First-principles data

Task: estimate the RPBE result for Ta₃Sn [Pm3̄n, #223].
Answer: DFT-RPBE adsorption energy E_ads of H -0.955 eV, ΔE_CO* (RPBE) -2.29 eV and RPBE adsorption energy of H relative to that of CO 1.33 eV

Task: estimate the RPBE result for ScNi4As2 [P42/mnm].
Answer: DFT-RPBE adsorption energy E_ads of H -0.57 eV, ΔE_CH₃* (RPBE) 0.65 eV and RPBE adsorption energy of H relative to that of CH₃ -1.22 eV

Task: estimate the RPBE result for the (100) facet of niobium monoxide (NbO) [Pm3̄m, #221].
Answer: DFT-RPBE adsorption energy E_ads of H -0.48 eV, DFT-RPBE adsorption energy E_ads of N -1.60 eV and DFT-RPBE ΔΔE_ads(H − N) 1.12 eV

Task: estimate the RPBE result for the (001) surface of ScPt7Ge2 [I4/mmm].
Answer: DFT-RPBE adsorption energy E_ads of H -0.31 eV, DFT-RPBE adsorption energy E_ads of S -1.681 eV and DFT-RPBE ΔΔE_ads(H − S) 1.37 eV

Task: estimate the RPBE result for the (110) facet of Sr₂As [I4/mmm, #139].
Answer: DFT-RPBE adsorption energy E_ads of H -0.50 eV, DFT-RPBE adsorption energy E_ads of O -2.71 eV and DFT-RPBE ΔΔE_ads(H − O) 2.21 eV

Q: What does RPBE give for the (0001) facet of V₆CN₂ [P3̄1m, #162] (slab: large)?
A: The DFT-RPBE adsorption energy E_ads of H is -0.84 eV.

Task: estimate the RPBE result for the (001) surface of Mn3Ni12Sb [P4/mmm].
Answer: DFT-RPBE adsorption energy E_ads of H -0.219 eV, ΔE_CO* (RPBE) -1.11 eV and RPBE adsorption energy of H relative to that of CO 0.90 eV

Task: estimate the RPBE result for the (110) facet of Fe₂CoSn [F4̄3m, #216].
Answer: DFT-RPBE adsorption energy E_ads of H -0.59 eV, DFT-RPBE adsorption energy E_ads of S -2.01 eV and DFT-RPBE ΔΔE_ads(H − S) 1.42 eV

Q: What does RPBE give for the (001) facet of scheelite-type hafnium germanate?
A: The DFT-RPBE adsorption energy E_ads of H is 0.49 eV.

Task: estimate the RPBE result for the (130) facet of Cr₃GeC [Cmcm, #63].
Answer: DFT-RPBE adsorption energy E_ads of H -0.58 eV

Task: estimate the RPBE result for the (100) facet of Fe₃Co₄Al [P4/mmm, #123].
Answer: DFT-RPBE adsorption energy E_ads of H -0.55 eV, DFT-RPBE adsorption energy E_ads of N -0.50 eV and DFT-RPBE ΔΔE_ads(H − N) -0.053 eV

Q: What does RPBE give for the (001) facet of CuAuSn [I4/mmm, #139]?
A: The DFT-RPBE adsorption energy E_ads of H is 0.50 eV.